| Crystal | Space group | Method | Result |
|---|---|---|---|
| K3MnRh3S8 | R-3m | r²SCAN | electron density-of-states effective mass 1.1 m_e; effective conduction band density of states (300 K) 2.9e+19 per cm³; energy of the next same-spin conduction band above the lowest conduction band 0.25 eV; hole effective mass 3.5 m_e; valence-band density-of-states effective mass 7.2 m_e; effective DOS Nv (T = 300 K) 4.8e+20 per cm³ |
| Rb4Be3O5 | C2/c | r²SCAN | electron density-of-states effective mass 0.45 m_e; effective conduction band density of states (300 K) 7.6e+18 per cm³; spacing of the two lowest CBs 1.30 eV; hole effective mass 14 m_e; valence-band density-of-states effective mass 16 m_e; effective DOS Nv (T = 300 K) 1.6e+21 per cm³ |
| PtSnO4 | Cmmm | r²SCAN | electron density-of-states effective mass 0.31 m_e; effective conduction band density of states (300 K) 4.4e+18 per cm³; spacing of the two lowest CBs 2.98 eV; hole effective mass 1.6 m_e; valence-band density-of-states effective mass 1.7 m_e; effective DOS Nv (T = 300 K) 5.4e+19 per cm³ |
| NiInCr4Se8 | F-43m | r²SCAN | electron density-of-states effective mass 0.87 m_e; effective conduction band density of states (300 K) 2e+19 per cm³; energy of the next same-spin conduction band above the lowest conduction band 0.22 eV; hole effective mass 1.8 m_e; valence-band density-of-states effective mass 2.9 m_e; effective DOS Nv (T = 300 K) 1.2e+20 per cm³ |
| augelite Al2(PO4)(OH)3 | - | r²SCAN | electron density-of-states effective mass 0.49 m_e; effective conduction band density of states (300 K) 8.6e+18 per cm³; spacing of the two lowest CBs 2.97 eV; hole effective mass 3.9 m_e; valence-band density-of-states effective mass 7.5 m_e; effective DOS Nv (T = 300 K) 5.1e+20 per cm³ |
| NaCuUS3 | Cmcm | r²SCAN | electron density-of-states effective mass 3.3 m_e; effective conduction band density of states (300 K) 1.5e+20 per cm³; energy of the next same-spin conduction band above the lowest conduction band 0.25 eV; separation between the spin-up and spin-down conduction band minima 0.99 eV; hole effective mass 7.1 m_e; valence-band density-of-states effective mass 7.6 m_e |
| Sr2CaTe3 | P-3m1 | r2SCAN+rVV10 | electron density-of-states effective mass 0.92 m_e; effective conduction band density of states (300 K) 2.2e+19 per cm³; spacing of the two lowest CBs 1.37 eV; hole effective mass 0.64 m_e; valence-band density-of-states effective mass 0.96 m_e; effective DOS Nv (T = 300 K) 2.3e+19 per cm³ |
| TlPdBr3 | C2/c | r2SCAN+rVV10 | electron density-of-states effective mass 1.1 m_e; effective conduction band density of states (300 K) 3e+19 per cm³; spacing of the two lowest CBs 0.57 eV; hole effective mass 1.1 m_e; valence-band density-of-states effective mass 3.3 m_e; effective DOS Nv (T = 300 K) 1.5e+20 per cm³ |
| C12H32Cl2MgN4O6 | P-1 | r2SCAN+rVV10 | electron density-of-states effective mass 2.6 m_e; effective conduction band density of states (300 K) 1e+20 per cm³; spacing of the two lowest CBs 0.16 eV; hole effective mass 13 m_e; valence-band density-of-states effective mass 11 m_e; effective DOS Nv (T = 300 K) 8.7e+20 per cm³ |
| Rb2PtS2 | Immm | r2SCAN+rVV10 | electron density-of-states effective mass 3.2 m_e; effective conduction band density of states (300 K) 1.5e+20 per cm³; spacing of the two lowest CBs 1.92 eV; hole effective mass 1.4 m_e; valence-band density-of-states effective mass 2.2 m_e; effective DOS Nv (T = 300 K) 8.3e+19 per cm³ |
| Ba2Ag2TeSe2 | C2/m | r2SCAN+rVV10 | electron density-of-states effective mass 0.26 m_e; effective conduction band density of states (300 K) 3.3e+18 per cm³; spacing of the two lowest CBs 1.39 eV; hole effective mass 0.60 m_e; valence-band density-of-states effective mass 1.9 m_e; effective DOS Nv (T = 300 K) 6.3e+19 per cm³ |
| RbCmPo2 | R-3m | r2SCAN+rVV10 | electron density-of-states effective mass 1.7 m_e; effective conduction band density of states (300 K) 5.6e+19 per cm³; energy of the next same-spin conduction band above the lowest conduction band 0.02 eV; hole effective mass 0.54 m_e; valence-band density-of-states effective mass 0.82 m_e; effective DOS Nv (T = 300 K) 1.8e+19 per cm³ |
| Cs2CdTiS4 | Fddd | r2SCAN+rVV10 | electron density-of-states effective mass 3.6 m_e; effective conduction band density of states (300 K) 1.7e+20 per cm³; spacing of the two lowest CBs 0.00 eV; hole effective mass 1.7 m_e; valence-band density-of-states effective mass 3.2 m_e; effective DOS Nv (T = 300 K) 1.4e+20 per cm³ |
| TcOF4 | P6_3/m | r2SCAN+rVV10 | electron density-of-states effective mass 22 m_e; effective conduction band density of states (300 K) 2.6e+21 per cm³; energy of the next same-spin conduction band above the lowest conduction band 0.00 eV; valence-band density-of-states effective mass 45 m_e; effective DOS Nv (T = 300 K) 7.6e+21 per cm³; E(VB) − E(VB−1) in the spin channel of the valence-band maximum 0.00 eV |
| GdCoH3 | Cmcm | r²SCAN | electron density-of-states effective mass 1.1 m_e; effective conduction band density of states (300 K) 3e+19 per cm³; energy of the next same-spin conduction band above the lowest conduction band 0.00 eV; hole effective mass 3.2 m_e; valence-band density-of-states effective mass 5.6 m_e; effective DOS Nv (T = 300 K) 3.4e+20 per cm³ |
| Mg2Cd2TeSe3 | C2 | r2SCAN+rVV10 | electron density-of-states effective mass 0.17 m_e; effective conduction band density of states (300 K) 1.8e+18 per cm³; spacing of the two lowest CBs 1.38 eV; hole effective mass 0.91 m_e; valence-band density-of-states effective mass 1.5 m_e; effective DOS Nv (T = 300 K) 4.5e+19 per cm³ |
| Ba2Ti3Ru4O18 | P21/c | r²SCAN | electron density-of-states effective mass 2.8 m_e; effective conduction band density of states (300 K) 1.2e+20 per cm³; energy of the next same-spin conduction band above the lowest conduction band 0.00 eV; hole effective mass 9.1 m_e; valence-band density-of-states effective mass 8.1 m_e; effective DOS Nv (T = 300 K) 5.8e+20 per cm³ |
| CsAgMnBr4 | P2_1/m | r2SCAN+U+rVV10 | electron density-of-states effective mass 0.38 m_e; effective conduction band density of states (300 K) 5.9e+18 per cm³; energy of the next same-spin conduction band above the lowest conduction band 0.42 eV; hole effective mass 1.7 m_e; valence-band density-of-states effective mass 6.0 m_e; effective DOS Nv (T = 300 K) 3.7e+20 per cm³ |
| Rb3SrCd2Cl9 | P-3m1 | r2SCAN+rVV10 | electron density-of-states effective mass 0.39 m_e; effective conduction band density of states (300 K) 6.2e+18 per cm³; spacing of the two lowest CBs 1.85 eV; hole effective mass 1.2 m_e; valence-band density-of-states effective mass 5.8 m_e; effective DOS Nv (T = 300 K) 3.5e+20 per cm³ |
| C8H4F4N2O | P-1 | r2SCAN+rVV10 | electron density-of-states effective mass 0.92 m_e; effective conduction band density of states (300 K) 2.2e+19 per cm³; spacing of the two lowest CBs 0.38 eV; hole effective mass 6.5 m_e; valence-band density-of-states effective mass 7.6 m_e; effective DOS Nv (T = 300 K) 5.3e+20 per cm³ |
| KGdSiTe4 | P2_1 | r2SCAN+rVV10 | electron density-of-states effective mass 1.3 m_e; effective conduction band density of states (300 K) 3.7e+19 per cm³; energy of the next same-spin conduction band above the lowest conduction band 0.27 eV; separation between the spin-up and spin-down conduction band minima 0.19 eV; hole effective mass 1.1 m_e; valence-band density-of-states effective mass 1.9 m_e |
| A-site-ordered perovskite EuCu3Fe4O12 | - | r2SCAN+U | electron density-of-states effective mass 7.8 m_e; effective conduction band density of states (300 K) 5.5e+20 per cm³; energy of the next same-spin conduction band above the lowest conduction band 0.79 eV; hole effective mass 2.6 m_e; valence-band density-of-states effective mass 4.4 m_e; effective DOS Nv (T = 300 K) 2.3e+20 per cm³ |
| C4H4BaO6 | P2_1/c | r2SCAN+rVV10 | electron density-of-states effective mass 6.1 m_e; effective conduction band density of states (300 K) 3.8e+20 per cm³; spacing of the two lowest CBs 0.00 eV; hole effective mass 3.7 m_e; valence-band density-of-states effective mass 6.9 m_e; effective DOS Nv (T = 300 K) 4.5e+20 per cm³ |
| BaSr2IrO5 | Immm | r²SCAN | electron density-of-states effective mass 8.7 m_e; effective conduction band density of states (300 K) 6.5e+20 per cm³; energy of the next same-spin conduction band above the lowest conduction band 0.11 eV; hole effective mass 0.70 m_e; valence-band density-of-states effective mass 5.3 m_e; effective DOS Nv (T = 300 K) 3.1e+20 per cm³ |
| C7H6N4O4 | P-1 | r2SCAN+rVV10 | electron density-of-states effective mass 4.3 m_e; effective conduction band density of states (300 K) 2.2e+20 per cm³; spacing of the two lowest CBs 0.01 eV; hole effective mass 4.1 m_e; valence-band density-of-states effective mass 4.1 m_e; effective DOS Nv (T = 300 K) 2.1e+20 per cm³ |
| Rb2Cr2O7 | P2_1/c | r²SCAN | electron density-of-states effective mass 20 m_e; effective conduction band density of states (300 K) 2.3e+21 per cm³; spacing of the two lowest CBs 0.00 eV; hole effective mass 45 m_e; valence-band density-of-states effective mass 23 m_e; effective DOS Nv (T = 300 K) 2.7e+21 per cm³ |
| RbLiOsBr6 | P312 | r2SCAN+rVV10 | electron density-of-states effective mass 10 m_e; effective conduction band density of states (300 K) 8.5e+20 per cm³; energy of the next same-spin conduction band above the lowest conduction band 0.05 eV; hole effective mass 8.6 m_e; valence-band density-of-states effective mass 7.3 m_e; effective DOS Nv (T = 300 K) 5e+20 per cm³ |
| LiMgBeH5 | C2/c | r²SCAN | electron density-of-states effective mass 0.54 m_e; effective conduction band density of states (300 K) 1e+19 per cm³; spacing of the two lowest CBs 0.94 eV; hole effective mass 1.2 m_e; valence-band density-of-states effective mass 2.0 m_e; effective DOS Nv (T = 300 K) 7.2e+19 per cm³ |
| NaIn2TiI6 | P1 | r2SCAN+U+rVV10 | electron density-of-states effective mass 2.4 m_e; effective conduction band density of states (300 K) 9.2e+19 per cm³; energy of the next same-spin conduction band above the lowest conduction band 0.08 eV; separation between the spin-up and spin-down conduction band minima 0.72 eV; hole effective mass 3.0 m_e; valence-band density-of-states effective mass 3.0 m_e |
| Li3SrMnN3 | R-3 | r²SCAN | electron density-of-states effective mass 5.4 m_e; effective conduction band density of states (300 K) 3.2e+20 per cm³; energy of the next same-spin conduction band above the lowest conduction band 0.07 eV; hole effective mass 6.4 m_e; valence-band density-of-states effective mass 13 m_e; effective DOS Nv (T = 300 K) 1.2e+21 per cm³ |
| Tl4Ce3PuSe8 | R-3m | r2SCAN+rVV10 | electron density-of-states effective mass 15 m_e; effective conduction band density of states (300 K) 1.4e+21 per cm³; energy of the next same-spin conduction band above the lowest conduction band 0.07 eV; separation between the spin-up and spin-down conduction band minima 1.13 eV; valence-band density-of-states effective mass 21 m_e; effective DOS Nv (T = 300 K) 2.5e+21 per cm³ |
| CrSbSe3 | Pnma | r2SCAN+rVV10 | electron density-of-states effective mass 1.5 m_e; effective conduction band density of states (300 K) 4.6e+19 per cm³; energy of the next same-spin conduction band above the lowest conduction band 0.00 eV; separation between the spin-up and spin-down conduction band minima 0.30 eV; hole effective mass 0.77 m_e; valence-band density-of-states effective mass 0.50 m_e |